Calculated properties

orthorhombic Ti₂TaMoCo₁₂ in Fmm2, #42 | EAM (force field) | bulk modulus: 170 GPa
monoclinic LaY₃Sc₄O₁₂ in Pm, #6, point defect Pb_{Sc} (site 2 of 2), substitution level 1/8 | DFT-HSE06 | calculated widest band gap in the vicinity of the Fermi level: 2.197 eV | calculated energy separation between the highest filled and lowest empty states: 0.792 eV | net spin magnetization integrated over the cell: 1 Bohr magnetons | largest atomic spin magnetic moment: 0.221 Bohr magnetons
orthorhombic Nb₄Mo₃Rh in Pmmm, #47 | HSE12 | density of states within about 0.4 eV of the Fermi energy: 0.422 states/eV per atom
NbRuP in Pnma, (001) surface, 3.6 Å film | r2SCAN+D3(BJ)-ATM | workfunction: 4.05 eV
triclinic SbAuF₆ in P1̄, #2, point defect O_{F} (site 2 of 3), substitution level 1/24 | MS-B86bl (remark: doubtful: it includes the strain energy of another functional's geometry) | substitution energy: 2.08 eV
La3Rh2AgIn3 in P-62m, (10-10) surface, 6.5 Å film | r2SCAN+rVV10 | specific surface energy: 1.23 J/m²
C15 ZrMo2 in Fd-3m, neutral Zr vacancy, 24-atom cell, Zr-rich | DFT-PBEsol | E_form: 5.67 eV
CoPdAs6 in C2/m | r2SCAN+rVV10 (remark: doubtful) | density of states within about 0.4 eV of the Fermi energy: 0.387 states/eV per atom
TiTa₂Ge₆, (001)-oriented slab, ~14 Å thick ({0001} of the parent hexagonal lattice), outermost Ta replaced by Nb | DFT-PBEsol | density of states within about 0.2 eV of the Fermi energy: 0.701 states/eV per atom
rhombohedral Y₈GeP₃Te₄ in R3̄m, #166, neutral point defect Vac_{Y} (next to 1 Ge, 2 P and 3 Te), periodic cell with 32 atoms | DFT-PBEsol | density of states within about 0.4 eV of the Fermi energy: 0.284 states/eV per atom
Sn5BiSe6 in C2/m, (010) surface, 12.4 Å film | vdW-DF-C09 (remark: doubtful: it includes the strain energy of another functional's geometry) | specific surface energy: 0.56 J/m²
monoclinic SrMg₆In₆ in C2/m, #12 | MS-PBEl | density of states within about 0.4 eV of the Fermi energy: 0.383 states/eV per atom